| crystal | case | method | remark | log10 of the uptake rate ratio of Ru(0001) to Si3N4 at 150 °C | log10 of the uptake rate ratio of Ru(0001) to Si3N4 at 250 °C | log10 of the uptake rate ratio of Ru(0001) to Si3N4 at 350 °C |
|---|---|---|---|---|---|---|
| clean Ru(0001) vs. a-Si3N4 bearing 4.3 NH2/nm² and 4.3 NH/nm² | initial uptake of tricarbonyl(2,3-dimethylbutadiene)ruthenium after the inhibitor acetic acid (100 Pa; a full layer wherever it stays), precursor at 10 Pa | transition-state theory on r2SCAN+rVV10 (no better than guessing on published processes) | this method missed its lab check on sticking probabilities; first steps on ideal surfaces, not a film's selectivity; one patch of a glass that a learned potential made; the slab has a lower form; this approach missed its lab check on selectivity; uptake on Ru(0001) is rough; uptake on Si3N4 may be too low | -11.0 | -8.8 | -6.9 |